DFT results

Calculations on Cu3Ga3SiSe8 (space group P-4) with PET-OMAD-S (machine-learned potential) yield a volume of 21.9 Å³ per atom.
With GGA-PBEsol, we obtain for NaAg3Cl2I2 (space group C2) an energy of formation of -0.67 eV per atom.